Task: estimate the r²SCAN+rVV10 result for BiAlSe3 (space group No. 40).
Answer: net magnetic moment 0.00 μB per atom